Relaxed structures from a DFT study of Al on Ge's site next to Si on Ge's site in GeO2 (P42/mnm)

They can include metastable forms and reference structures, such as a clean host or a free molecule. Learned potentials proposed many of the starting structures, and made any amorphous part.

A periodic cell (AlGe46O96Si, net moment 1 μB), relaxed in HSE06:
144
Lattice="0 8.8155 8.5845 8.8155 0 -8.5845 0 8.8155 -8.5845" pbc="T T T"
O 7.535 7.534 -14.315
O 7.993 9.642 -12.972
O 7.96 5.289 -12.894
O 5.29 7.959 -12.894
O 7.454 7.454 -11.465
Ge 4.413 8.816 -11.451
Ge 8.805 8.805 -11.485
O 5.78 10.148 -11.463
O 7.479 11.854 -11.459
O 7.96 5.261 -10.017
Ge 6.615 6.614 -10.004
O 5.262 7.96 -10.017
O 3.56 9.669 -10.019
O 7.959 9.66 -10.039
Ge 6.614 11.018 -10.023
O 5.255 12.353 -10.031
O 7.965 14.071 -10.017
O 7.478 3.046 -8.573
Ge 4.405 4.404 -8.579
O 5.759 5.759 -8.58
O 3.046 7.478 -8.573
O 7.467 7.466 -8.584
Ge 4.408 8.819 -8.584
O 1.342 10.157 -8.573
O 5.761 10.164 -8.59
O 7.464 11.873 -8.588
Ge 8.806 13.239 -8.572
Ge 8.781 17.596 -8.556
O 5.263 3.553 -7.153
O 3.554 5.263 -7.153
O 7.965 5.264 -7.155
O 5.264 7.965 -7.155
O 3.555 9.671 -7.15
O 7.962 9.669 -7.159
Ge 2.21 11.025 -7.164
Ge 6.61 11.022 -7.157
O 5.26 12.369 -7.153
Al 6.571 15.387 -7.205
O 7.994 0.828 -7.059
Ge 6.619 2.2 -7.143
Ge 2.2 6.619 -7.143
Ge 6.612 6.611 -7.148
O 0.828 7.993 -7.059
O 7.969 14.092 -7.138
O 5.75 1.359 -5.723
O 3.056 3.056 -5.721
O 7.465 3.069 -5.723
Ge 4.408 4.407 -5.723
O 1.36 5.75 -5.723
O 5.76 5.76 -5.72
O 3.07 7.464 -5.723
O 7.466 7.465 -5.72
Ge 4.416 8.819 -5.721
Si 0.095 8.91 -5.726
O 1.331 10.146 -5.725
O 5.76 10.166 -5.723
O 3.05 11.865 -5.724
O 7.462 11.871 -5.722
Ge 4.427 13.242 -5.722
Ge 8.808 13.219 -5.741
O 5.772 14.587 -5.717
O 0.827 7.992 -4.388
Ge 2.203 2.203 -4.292
Ge 6.616 2.203 -4.306
O 5.263 3.553 -4.294
O 3.553 5.262 -4.294
O 7.968 5.261 -4.288
Ge 2.204 6.615 -4.305
Ge 6.612 6.612 -4.283
O 5.262 7.967 -4.288
O 3.552 9.673 -4.294
O 7.963 9.669 -4.288
Ge 2.206 11.021 -4.294
Ge 6.613 11.017 -4.29
O 0.858 12.367 -4.294
O 5.257 12.367 -4.287
O 3.552 14.072 -4.287
Ge 6.554 15.369 -4.265
O 3.053 3.053 -2.867
Ge 0.001 4.413 -2.867
Ge 4.409 4.409 -2.866
O 1.333 5.779 -2.879
O 5.76 5.76 -2.862
O 3.039 7.478 -2.875
O 7.467 7.466 -2.857
Ge 4.406 8.82 -2.857
Ge 8.813 8.813 -2.851
O 1.343 10.158 -2.875
O 5.761 10.169 -2.857
O 3.051 11.866 -2.857
O 7.463 11.883 -2.862
Ge 0.005 13.221 -2.857
Ge 4.391 13.206 -2.853
O 1.354 14.576 -2.857
O 3.068 16.278 -2.862
O 5.742 14.557 -2.834
O 0.845 7.958 -1.454
Ge 2.199 2.199 -1.428
O 0.854 3.559 -1.435
O 3.538 5.255 -1.446
Ge 2.203 6.613 -1.438
Ge 6.614 6.613 -1.413
O 5.256 7.964 -1.433
O 3.556 9.671 -1.424
O 7.968 9.676 -1.418
Ge 2.196 11.011 -1.428
Ge 6.619 11.017 -1.425
O 0.856 12.372 -1.424
O 5.259 12.362 -1.422
O 3.547 14.074 -1.422
Ge 2.202 15.434 -1.425
O 0.861 16.783 -1.418
O 3.059 3.059 -0.007
Ge 0.004 4.408 0.001
Ge 4.426 4.426 -0.012
O 5.743 5.743 -0.03
O 1.349 5.76 -0.005
O 3.057 7.463 -0.004
O 7.466 7.465 0.001
Ge 0 8.815 -0.012
Ge 4.424 8.805 0.012
O 1.345 10.16 -0.005
O 5.781 10.156 0.013
O 3.054 11.869 0
O 1.341 14.596 0.013
O 0.856 3.554 1.434
O 3.554 5.259 1.431
Ge 2.207 6.61 1.427
O 0.854 7.961 1.425
O 5.277 7.968 1.446
O 3.546 9.672 1.426
Ge 2.203 11.018 1.43
O 0.857 12.361 1.426
Ge 4.404 8.808 2.844
Ge 0.004 4.415 2.863
O 1.351 5.76 2.861
O 3.057 7.461 2.862
Ge 0 8.815 2.861
O 1.35 10.165 2.864
Ge 2.202 6.613 4.294
O 0.855 7.962 4.296
O 3.561 9.658 4.287
O 0.843 12.376 4.287
O 1.349 10.164 5.723

A periodic cell (AlGe46O96Si, charge -1), relaxed in HSE06:
144
Lattice="0 8.8155 8.5845 8.8155 0 -8.5845 0 8.8155 -8.5845" pbc="T T T"
O 7.502 7.503 -14.308
O 7.987 9.644 -12.957
O 7.964 5.265 -12.881
Ge 6.628 6.629 -12.894
O 5.264 7.965 -12.881
Ge 6.624 11.007 -12.888
O 7.469 7.47 -11.455
O 5.772 10.155 -11.455
O 7.476 11.859 -11.455
Ge 8.811 4.409 -11.447
Ge 4.408 8.812 -11.447
O 7.959 5.264 -10.015
Ge 6.61 6.61 -10.021
O 5.263 7.96 -10.015
O 3.565 9.67 -10.017
O 7.963 9.668 -10.035
Ge 6.614 11.017 -10.02
O 5.264 12.367 -10.02
O 7.961 14.066 -10.017
O 7.474 3.049 -8.574
Ge 4.407 4.408 -8.578
Ge 8.812 4.403 -8.583
O 5.762 5.763 -8.585
O 3.048 7.475 -8.574
O 7.467 7.468 -8.59
Ge 4.402 8.813 -8.583
O 1.356 10.172 -8.58
O 5.761 10.164 -8.587
O 3.065 11.882 -8.579
O 7.467 11.87 -8.587
O 5.749 14.566 -8.579
O 7.459 16.275 -8.58
Al -0.001 8.816 -8.55
O 5.267 3.549 -7.154
O 3.548 5.268 -7.154
O 7.963 5.269 -7.155
Ge 6.612 6.613 -7.153
O 5.268 7.964 -7.155
O 7.963 9.668 -7.156
Ge 2.178 10.994 -7.16
Ge 6.613 11.018 -7.155
Ge 6.637 15.453 -7.16
O 7.984 0.832 -7.065
Ge 6.656 2.16 -7.141
Ge 2.159 6.657 -7.141
O 0.831 7.985 -7.065
O 3.559 9.666 -7.149
O 5.262 12.369 -7.148
O 7.965 14.072 -7.149
Si 0 8.816 -5.758
O 5.739 1.36 -5.718
O 3.053 3.054 -5.72
O 7.456 3.076 -5.718
Ge 4.407 4.408 -5.732
Ge 8.812 4.41 -5.723
O 1.359 5.74 -5.718
O 5.762 5.763 -5.72
O 3.075 7.457 -5.718
O 7.466 7.467 -5.72
Ge 4.409 8.813 -5.723
O 1.313 10.129 -5.724
O 5.761 10.164 -5.723
O 3.041 11.858 -5.73
O 7.467 11.87 -5.723
Ge 4.407 13.224 -5.722
O 5.773 14.59 -5.73
O 0.828 7.988 -4.372
O 3.552 0.852 -4.289
Ge 2.203 2.204 -4.283
O 0.851 3.553 -4.289
O 5.262 3.553 -4.292
O 3.552 5.263 -4.292
O 7.964 5.264 -4.289
Ge 2.19 6.625 -4.303
Ge 6.611 6.612 -4.283
O 5.263 7.965 -4.289
O 3.551 9.667 -4.297
O 7.963 9.668 -4.282
Ge 2.187 11.003 -4.309
Ge 6.616 11.015 -4.29
O 0.85 12.367 -4.297
O 5.26 12.371 -4.295
O 3.555 14.076 -4.295
O 3.056 3.057 -2.854
Ge 4.407 4.408 -2.868
O 1.338 5.773 -2.871
O 5.758 5.759 -2.854
O 3.042 7.477 -2.871
O 7.46 7.461 -2.855
Ge 0 8.816 -2.908
Ge 4.407 8.82 -2.863
O 1.345 10.162 -2.871
O 5.748 10.171 -2.865
O 3.051 11.867 -2.871
O 7.46 11.882 -2.865
Ge 0.004 13.223 -2.863
Ge 4.407 13.224 -2.853
O 1.355 14.565 -2.865
O 5.764 14.58 -2.871
O 3.066 16.276 -2.865
O 0.851 7.964 -1.451
Ge 2.196 2.197 -1.411
O 0.854 3.566 -1.432
O 3.55 5.265 -1.436
Ge 2.201 6.615 -1.436
Ge 6.619 6.62 -1.411
O 5.25 7.962 -1.432
O 3.552 9.672 -1.431
O 7.957 9.673 -1.422
Ge 2.205 11.021 -1.436
Ge 6.642 10.989 -1.428
O 0.855 12.368 -1.431
O 5.266 12.365 -1.427
O 3.549 14.082 -1.427
Ge 2.172 15.459 -1.428
O 0.857 16.774 -1.422
Ge 4.407 4.408 -0.001
O 1.348 5.762 -0.002
O 3.054 7.468 -0.002
Ge 0 8.816 -0.013
Ge 4.413 8.819 0.001
O 1.348 10.164 -0.006
O 5.767 10.157 0.01
O 3.053 11.869 0
Ge 0.003 13.229 0.001
O 1.341 14.583 0.01
O 0.85 3.56 1.435
O 3.552 5.263 1.436
Ge 2.201 6.614 1.43
O 0.852 7.964 1.428
O 5.255 7.966 1.435
O 3.547 9.668 1.429
Ge 2.202 11.019 1.431
O 0.851 12.363 1.429
O 1.347 5.762 2.862
O 3.054 7.468 2.862
Ge 0 8.816 2.873
Ge 4.406 8.819 2.862
O 1.349 10.165 2.865
Ge 0.003 13.222 2.862
Ge 2.199 6.617 4.295
O 0.852 7.964 4.302
O 1.354 10.171 5.729
Ge 0 8.816 5.77

A periodic cell (AlGe46O96Si, net moment 1 μB), relaxed in DD-r2SCAN (24.9% exact exchange):
144
Lattice="0 8.7384 8.5328 8.7384 0 -8.5328 0 8.7384 -8.5328" pbc="T T T"
O 7.467 7.468 -14.226
O 7.921 9.563 -12.893
O 7.887 5.247 -12.816
O 5.247 7.888 -12.817
O 7.39 7.391 -11.396
Ge 4.375 8.74 -11.382
Ge 8.728 8.728 -11.415
O 5.727 10.057 -11.394
O 7.416 11.754 -11.39
O 7.888 5.219 -9.956
O 5.219 7.888 -9.956
O 3.526 9.589 -9.959
O 7.886 9.579 -9.978
Ge 6.556 10.922 -9.962
O 5.211 12.242 -9.971
O 7.892 13.952 -9.957
Ge 6.557 6.558 -9.942
O 7.416 3.024 -8.521
Ge 4.366 4.366 -8.526
O 5.706 5.707 -8.527
O 3.023 7.416 -8.521
O 7.404 7.405 -8.531
Ge 4.37 8.743 -8.532
O 1.328 10.067 -8.522
O 5.708 10.073 -8.538
O 7.401 11.772 -8.537
Ge 8.728 13.125 -8.52
Ge 8.707 17.446 -8.505
Al 6.508 15.247 -7.166
Ge 6.563 2.181 -7.1
O 5.22 3.52 -7.109
O 3.519 5.22 -7.109
O 7.893 5.221 -7.111
Ge 2.18 6.563 -7.1
Ge 6.554 6.554 -7.104
O 5.221 7.894 -7.111
O 3.521 9.591 -7.107
O 7.889 9.588 -7.115
Ge 2.193 10.932 -7.121
Ge 6.552 10.926 -7.114
O 5.216 12.259 -7.111
O 7.897 13.972 -7.095
O 7.922 0.826 -7.018
O 0.826 7.923 -7.018
O 5.699 1.344 -5.688
O 3.032 3.033 -5.686
O 7.403 3.046 -5.689
Ge 4.369 4.37 -5.688
O 1.343 5.7 -5.688
O 5.707 5.707 -5.685
O 3.046 7.403 -5.689
O 7.403 7.403 -5.685
Ge 4.377 8.743 -5.687
Si 0.102 8.841 -5.692
O 1.323 10.062 -5.69
O 5.707 10.075 -5.688
O 3.029 11.768 -5.689
O 7.399 11.771 -5.687
Ge 4.385 13.124 -5.688
Ge 8.731 13.105 -5.706
O 5.715 14.454 -5.68
O 0.824 7.922 -4.36
Ge 2.184 2.185 -4.267
Ge 6.559 2.184 -4.279
O 5.22 3.52 -4.268
O 3.519 5.22 -4.268
O 7.895 5.219 -4.262
Ge 2.184 6.56 -4.279
Ge 6.554 6.555 -4.258
O 5.218 7.896 -4.262
O 3.519 9.592 -4.268
O 7.89 9.589 -4.262
Ge 2.189 10.928 -4.266
Ge 6.555 10.922 -4.264
O 0.853 12.258 -4.268
O 5.213 12.256 -4.26
O 3.517 13.952 -4.26
Ge 6.489 15.228 -4.234
O 3.029 3.029 -2.85
O 1.318 5.727 -2.861
O 3.015 7.417 -2.857
O 1.329 10.068 -2.858
Ge 0.001 4.375 -2.849
Ge 4.37 4.371 -2.85
O 5.707 5.707 -2.845
O 7.404 7.405 -2.841
Ge 4.368 8.744 -2.839
Ge 8.736 8.737 -2.834
O 5.708 10.078 -2.84
O 3.027 11.765 -2.838
O 7.4 11.784 -2.845
Ge 0.005 13.107 -2.839
Ge 4.351 13.09 -2.834
O 1.339 14.447 -2.84
O 5.687 14.426 -2.813
O 3.045 16.139 -2.845
Ge 2.179 2.18 -1.421
O 0.85 3.526 -1.426
O 3.503 5.212 -1.438
Ge 2.183 6.557 -1.429
Ge 6.556 6.557 -1.406
O 0.84 7.887 -1.445
O 5.213 7.893 -1.424
O 3.523 9.59 -1.415
O 7.896 9.595 -1.41
Ge 2.176 10.915 -1.418
Ge 6.561 10.922 -1.416
O 0.851 12.262 -1.415
O 5.215 12.251 -1.413
O 3.512 13.954 -1.413
Ge 2.183 15.3 -1.416
O 0.857 16.635 -1.41
O 3.035 3.036 -0.008
Ge 0.004 4.37 0
Ge 4.384 4.384 -0.013
O 1.334 5.708 -0.005
O 5.688 5.688 -0.035
O 3.033 7.401 -0.004
O 7.403 7.404 -0.001
Ge 0 8.739 -0.012
Ge 4.386 8.729 0.013
O 1.33 10.069 -0.004
O 5.728 10.066 0.013
O 3.03 11.769 0.001
O 1.327 14.467 0.013
O 0.852 3.522 1.425
O 3.52 5.216 1.422
Ge 2.187 6.553 1.419
O 0.849 7.89 1.417
O 5.233 7.897 1.438
O 3.512 9.591 1.418
Ge 2.184 10.922 1.421
O 0.852 12.251 1.418
Ge 0.004 4.378 2.846
O 1.336 5.708 2.844
O 3.032 7.399 2.846
Ge 0 8.739 2.844
Ge 4.366 8.732 2.827
O 1.335 10.074 2.846
Ge 2.183 6.556 4.269
O 0.85 7.891 4.27
O 3.528 9.577 4.261
O 0.838 12.267 4.261
O 1.335 10.074 5.688

A periodic cell (AlGe46O96Si, charge -1), relaxed in DD-r2SCAN (24.9% exact exchange):
144
Lattice="0 8.7384 8.5328 8.7384 0 -8.5328 0 8.7384 -8.5328" pbc="T T T"
O 7.438 7.438 -14.221
O 7.913 9.563 -12.874
O 7.892 5.221 -12.803
Ge 6.569 6.57 -12.815
O 5.22 7.892 -12.803
Ge 6.566 10.91 -12.809
Ge 8.734 4.37 -11.378
O 7.406 7.407 -11.385
Ge 4.37 8.735 -11.378
O 5.719 10.063 -11.385
O 7.413 11.758 -11.385
O 7.887 5.22 -9.954
Ge 6.552 6.553 -9.96
O 5.22 7.888 -9.954
O 3.531 9.588 -9.956
O 7.891 9.585 -9.973
Ge 6.556 10.921 -9.959
O 5.221 12.256 -9.959
O 7.889 13.946 -9.956
O 7.41 3.026 -8.523
Ge 4.369 4.369 -8.526
Ge 8.735 4.364 -8.531
O 5.709 5.709 -8.533
O 3.025 7.411 -8.523
O 7.404 7.405 -8.538
Al 0 8.739 -8.499
Ge 4.363 8.736 -8.531
O 1.343 10.082 -8.528
O 5.708 10.072 -8.534
O 3.041 11.78 -8.527
O 7.405 11.769 -8.534
O 5.696 14.435 -8.527
O 7.395 16.134 -8.528
Ge 6.594 2.144 -7.098
O 5.223 3.515 -7.11
O 3.514 5.224 -7.11
O 7.891 5.225 -7.111
Ge 2.143 6.595 -7.098
Ge 6.555 6.555 -7.109
O 5.225 7.892 -7.111
O 3.526 9.584 -7.105
O 7.891 9.586 -7.112
Ge 2.159 10.898 -7.116
Ge 6.555 10.921 -7.111
O 5.219 12.257 -7.105
O 7.892 13.951 -7.106
Ge 6.578 15.317 -7.116
O 7.909 0.829 -7.022
O 0.828 7.91 -7.022
O 5.686 1.345 -5.683
O 3.029 3.03 -5.685
O 7.393 3.052 -5.683
Ge 4.369 4.369 -5.696
Ge 8.735 4.371 -5.688
O 1.345 5.687 -5.683
O 5.708 5.709 -5.685
O 3.051 7.394 -5.683
O 7.403 7.403 -5.685
Si 0 8.739 -5.723
Ge 4.371 8.736 -5.688
O 1.3 10.039 -5.688
O 5.708 10.072 -5.688
O 3.019 11.757 -5.695
O 7.405 11.769 -5.688
Ge 4.369 13.108 -5.688
O 5.719 14.458 -5.695
O 3.518 0.847 -4.263
Ge 2.184 2.185 -4.256
O 0.846 3.519 -4.263
O 5.219 3.519 -4.265
O 3.519 5.22 -4.265
O 7.892 5.22 -4.263
Ge 2.171 6.567 -4.277
Ge 6.553 6.554 -4.256
O 0.825 7.914 -4.342
O 5.22 7.892 -4.263
O 3.517 9.585 -4.27
O 7.891 9.586 -4.257
Ge 2.169 10.907 -4.283
Ge 6.558 10.919 -4.263
O 0.846 12.256 -4.27
O 5.216 12.26 -4.269
O 3.521 13.955 -4.269
O 1.324 5.719 -2.853
O 3.019 7.414 -2.853
Ge 0 8.739 -2.888
O 1.331 10.07 -2.852
O 3.028 11.766 -2.853
O 5.71 14.449 -2.853
O 3.032 3.033 -2.836
Ge 4.369 4.369 -2.849
O 5.705 5.706 -2.836
O 7.398 7.399 -2.838
Ge 4.368 8.743 -2.845
O 5.695 10.08 -2.847
O 7.397 11.782 -2.847
Ge 0.004 13.107 -2.845
Ge 4.369 13.108 -2.836
O 1.341 14.434 -2.847
O 3.043 16.136 -2.847
Ge 2.176 2.177 -1.402
O 0.849 3.532 -1.423
O 3.517 5.222 -1.426
Ge 2.182 6.557 -1.427
Ge 6.561 6.562 -1.402
O 0.846 7.892 -1.44
O 5.207 7.889 -1.423
O 3.518 9.589 -1.422
O 7.884 9.592 -1.416
Ge 2.186 10.925 -1.427
Ge 6.581 10.895 -1.419
O 0.85 12.257 -1.422
O 5.222 12.255 -1.419
O 3.516 13.961 -1.419
Ge 2.156 15.32 -1.419
O 0.853 16.623 -1.416
Ge 4.369 4.369 0
O 1.333 5.708 -0.002
O 3.03 7.405 -0.002
Ge 0 8.739 -0.012
Ge 4.374 8.741 0.002
O 1.333 10.072 -0.005
O 5.713 10.067 0.01
O 3.029 11.768 0
Ge 0.002 13.113 0.002
O 1.328 14.452 0.01
O 0.845 3.526 1.427
O 3.519 5.22 1.428
Ge 2.182 6.556 1.422
O 0.847 7.891 1.421
O 5.212 7.893 1.427
O 3.513 9.586 1.421
Ge 2.183 10.922 1.423
O 0.847 12.252 1.421
O 1.333 5.708 2.845
O 3.03 7.405 2.845
Ge 4.367 8.742 2.845
O 1.335 10.074 2.848
Ge 0.003 13.106 2.845
Ge 0 8.739 2.856
Ge 2.18 6.558 4.27
O 0.847 7.891 4.276
Ge 0 8.739 5.735
O 1.34 10.079 5.694

A periodic cell (AlGe46O96Si, charge -1), relaxed in r2SCAN:
144
Lattice="0 8.8232 8.6103 8.8232 0 -8.6103 0 8.8232 -8.6103" pbc="T T T"
O 7.511 7.511 -14.352
O 7.993 9.653 -12.996
O 7.97 5.27 -12.92
Ge 6.634 6.634 -12.933
O 5.27 7.97 -12.92
Ge 6.631 11.016 -12.926
Ge 8.819 4.412 -11.481
O 7.477 7.478 -11.489
Ge 4.412 8.819 -11.481
O 5.777 10.162 -11.489
O 7.485 11.87 -11.489
Ge 6.615 6.616 -10.051
O 7.969 9.677 -10.065
Ge 6.62 11.027 -10.05
O 7.965 5.269 -10.045
O 5.269 7.965 -10.045
O 3.566 9.68 -10.046
O 5.27 12.376 -10.05
O 7.967 14.08 -10.046
O 7.482 3.052 -8.6
Ge 4.411 4.412 -8.603
Ge 8.82 4.406 -8.609
O 5.766 5.766 -8.61
O 3.051 7.482 -8.6
O 7.475 7.475 -8.616
Al 0 8.824 -8.575
Ge 4.406 8.82 -8.608
O 1.354 10.178 -8.605
O 5.764 10.171 -8.612
O 3.069 11.893 -8.604
O 7.475 11.882 -8.612
O 5.754 14.577 -8.604
O 7.468 16.292 -8.605
Ge 6.661 2.162 -7.162
O 5.273 3.55 -7.175
O 3.55 5.274 -7.175
O 7.969 5.274 -7.176
Ge 6.618 6.619 -7.174
Ge 2.161 6.662 -7.162
O 5.274 7.97 -7.176
O 3.561 9.676 -7.17
O 7.969 9.677 -7.177
Ge 2.18 11.003 -7.181
Ge 6.619 11.027 -7.176
O 5.268 12.378 -7.169
O 7.97 14.085 -7.17
Ge 6.643 15.467 -7.181
O 7.991 0.832 -7.088
O 0.831 7.992 -7.088
Si 0 8.823 -5.776
O 5.743 1.36 -5.735
O 3.057 3.058 -5.736
O 7.463 3.08 -5.735
Ge 4.411 4.412 -5.749
Ge 8.82 4.414 -5.74
O 1.359 5.743 -5.735
O 5.766 5.766 -5.736
O 3.08 7.464 -5.735
O 7.473 7.474 -5.736
Ge 4.413 8.82 -5.74
O 1.312 10.136 -5.741
O 5.765 10.171 -5.739
O 3.045 11.869 -5.747
O 7.475 11.882 -5.739
Ge 4.411 13.235 -5.739
O 5.777 14.601 -5.747
O 0.83 7.993 -4.386
O 3.553 0.853 -4.302
Ge 2.205 2.206 -4.295
O 0.853 3.554 -4.302
O 5.269 3.555 -4.304
O 3.554 5.269 -4.305
O 7.97 5.27 -4.302
Ge 2.192 6.631 -4.316
Ge 6.617 6.618 -4.295
O 5.269 7.97 -4.302
O 3.553 9.676 -4.309
O 7.969 9.677 -4.294
Ge 2.189 11.013 -4.323
Ge 6.622 11.025 -4.302
O 0.853 12.377 -4.309
O 5.266 12.381 -4.308
O 3.557 14.09 -4.308
O 3.06 3.061 -2.861
Ge 4.411 4.412 -2.876
O 1.338 5.777 -2.879
O 5.763 5.763 -2.861
O 3.046 7.485 -2.879
O 7.469 7.469 -2.863
Ge 0 8.823 -2.916
Ge 4.411 8.828 -2.871
O 1.345 10.169 -2.879
O 5.752 10.179 -2.873
O 3.055 11.879 -2.879
O 7.468 11.894 -2.873
Ge 0.004 13.235 -2.871
Ge 4.411 13.235 -2.861
O 1.355 14.576 -2.873
O 5.767 14.591 -2.879
O 3.07 16.291 -2.873
O 0.853 7.97 -1.454
Ge 2.197 2.198 -1.414
O 0.856 3.567 -1.436
O 3.552 5.271 -1.44
Ge 2.203 6.62 -1.44
Ge 6.625 6.626 -1.414
O 5.256 7.967 -1.436
O 3.554 9.681 -1.435
O 7.965 9.682 -1.423
Ge 2.207 11.031 -1.44
Ge 6.648 10.998 -1.432
O 0.858 12.378 -1.435
O 5.272 12.375 -1.431
O 3.551 14.096 -1.431
Ge 2.175 15.472 -1.432
O 0.858 16.788 -1.423
Ge 4.411 4.412 0
O 1.348 5.765 -0.002
O 3.058 7.475 -0.002
Ge 0 8.823 -0.012
Ge 4.417 8.827 0.002
O 1.348 10.172 -0.005
O 5.771 10.165 0.011
O 3.057 11.881 0
Ge 0.003 13.241 0.002
O 1.341 14.595 0.011
O 0.852 3.562 1.44
O 3.554 5.269 1.441
Ge 2.203 6.62 1.435
O 0.854 7.969 1.433
O 5.262 7.971 1.44
O 3.549 9.677 1.434
Ge 2.204 11.028 1.436
O 0.853 12.372 1.434
O 1.347 5.765 2.871
O 3.058 7.476 2.871
Ge 0 8.823 2.883
Ge 4.409 8.827 2.871
O 1.349 10.173 2.874
Ge 0.003 13.233 2.871
Ge 2.201 6.622 4.308
O 0.854 7.969 4.316
O 1.354 10.178 5.748
Ge 0 8.823 5.788

A periodic cell (AlGe46O96Si, net moment 1 μB), relaxed in HSEsol:
144
Lattice="0 8.7437 8.5478 8.7437 0 -8.5478 0 8.7437 -8.5478" pbc="T T T"
O 7.477 7.478 -14.252
O 7.922 9.565 -12.914
O 7.896 5.249 -12.839
O 5.248 7.896 -12.839
O 7.397 7.397 -11.415
Ge 4.377 8.746 -11.402
Ge 8.734 8.734 -11.433
O 5.73 10.065 -11.413
O 7.421 11.759 -11.41
O 7.893 5.221 -9.974
Ge 6.56 6.561 -9.963
O 5.221 7.894 -9.974
O 3.528 9.594 -9.976
O 7.891 9.585 -9.994
Ge 6.56 10.929 -9.979
O 5.214 12.251 -9.987
O 7.898 13.96 -9.975
O 5.712 10.08 -8.552
O 7.405 11.779 -8.551
O 7.42 3.024 -8.536
Ge 4.369 4.37 -8.543
O 5.71 5.711 -8.544
O 3.023 7.42 -8.536
O 7.408 7.408 -8.548
Ge 4.372 8.748 -8.547
O 1.327 10.071 -8.536
Ge 8.734 13.132 -8.536
Ge 8.712 17.457 -8.521
Al 6.522 15.266 -7.17
Ge 6.564 2.183 -7.113
O 5.223 3.524 -7.122
O 3.523 5.223 -7.122
O 7.898 5.224 -7.124
Ge 2.182 6.565 -7.113
Ge 6.558 6.558 -7.118
O 5.223 7.898 -7.124
O 3.523 9.595 -7.12
O 7.895 9.593 -7.128
Ge 2.191 10.935 -7.131
Ge 6.557 10.933 -7.126
O 5.218 12.267 -7.123
O 7.903 13.98 -7.107
O 7.923 0.823 -7.031
O 0.822 7.924 -7.031
O 5.699 1.349 -5.698
O 3.034 3.034 -5.696
O 7.406 3.046 -5.699
Ge 4.372 4.372 -5.698
O 1.349 5.699 -5.698
O 5.711 5.711 -5.695
O 3.046 7.407 -5.699
O 7.407 7.407 -5.695
Ge 4.38 8.748 -5.697
Si 0.083 8.827 -5.701
O 1.316 10.061 -5.7
O 5.711 10.082 -5.698
O 3.028 11.772 -5.699
O 7.404 11.778 -5.697
Ge 4.39 13.135 -5.698
Ge 8.738 13.113 -5.716
O 5.723 14.467 -5.692
O 0.821 7.922 -4.366
Ge 2.185 2.186 -4.274
Ge 6.561 2.186 -4.286
O 5.222 3.523 -4.275
O 3.523 5.223 -4.275
O 7.9 5.221 -4.27
Ge 2.186 6.562 -4.286
Ge 6.558 6.559 -4.265
O 5.221 7.901 -4.27
O 3.521 9.596 -4.276
O 7.896 9.594 -4.27
Ge 2.187 10.931 -4.277
Ge 6.559 10.928 -4.272
O 0.852 12.265 -4.276
O 5.216 12.264 -4.269
O 3.52 13.961 -4.269
Ge 6.506 15.25 -4.252
O 3.031 3.031 -2.854
Ge 0.002 4.377 -2.854
Ge 4.373 4.374 -2.854
O 1.32 5.731 -2.865
O 3.015 7.421 -2.862
O 1.329 10.073 -2.863
O 7.404 11.79 -2.85
O 3.046 16.149 -2.85
O 5.711 5.711 -2.849
O 7.408 7.408 -2.845
Ge 4.37 8.749 -2.844
Ge 8.742 8.742 -2.839
O 5.712 10.085 -2.845
O 3.027 11.772 -2.846
Ge 0.005 13.115 -2.844
Ge 4.356 13.101 -2.842
O 5.695 14.439 -2.825
O 1.341 14.456 -2.845
Ge 2.181 2.182 -1.422
O 0.85 3.528 -1.428
O 3.506 5.215 -1.439
Ge 2.185 6.56 -1.431
Ge 6.559 6.56 -1.406
O 0.841 7.892 -1.447
O 5.215 7.898 -1.427
O 3.525 9.595 -1.418
O 7.901 9.601 -1.413
Ge 2.179 10.923 -1.422
Ge 6.565 10.929 -1.42
O 0.851 12.27 -1.418
O 5.219 12.261 -1.417
O 3.517 13.963 -1.417
Ge 2.185 15.309 -1.42
O 0.857 16.646 -1.413
O 3.035 3.036 -0.005
Ge 0.004 4.373 0.001
Ge 4.388 4.389 -0.011
O 1.335 5.712 -0.004
O 5.695 5.696 -0.029
O 3.035 7.406 -0.003
O 7.408 7.409 0
Ge 0 8.744 -0.011
Ge 4.388 8.735 0.012
O 1.332 10.076 -0.005
O 5.731 10.073 0.012
O 3.032 11.776 0
O 1.329 14.476 0.012
O 0.851 3.524 1.428
O 3.522 5.219 1.425
Ge 2.189 6.557 1.422
O 0.849 7.895 1.42
O 5.236 7.904 1.44
O 3.515 9.596 1.42
Ge 2.185 10.929 1.423
O 0.852 12.259 1.42
O 1.337 5.712 2.849
Ge 0 8.744 2.849
Ge 4.368 8.739 2.832
Ge 0.004 4.38 2.851
O 3.034 7.404 2.85
O 1.337 10.081 2.851
Ge 2.184 6.56 4.276
O 0.85 7.896 4.278
O 3.529 9.583 4.269
O 0.839 12.273 4.269
O 1.336 10.08 5.699
